Calculated properties

We ran r2SCAN ΔSCF on r2SCAN+rVV10 geometries on a surface Ga atom (bonded to 4 O, and to F of the adsorbate; 1.5 Å below the adsorbate-free surface's top heavy atom) beside reacted F2 (split into F (on Ga and Zn) and F (on Ga)) on non-crystalline InGaZnO4 carrying 6.9 OH per nm² of surface (adsorbed at a surface density of 0.86 × 10¹⁴ per cm²) (remark: its lab check passed, but had no case like this; one small patch, and a learned potential made the glass; the surface is metastable, as it has a lower form; its calibration, in a metal, may not carry over; other products may be lower) and found that its Ga 2p3/2 XPS peak position on a binding-energy scale zeroed at the adsorbate-free surface's vacuum level and calibrated with one measured line is 1122.60 eV.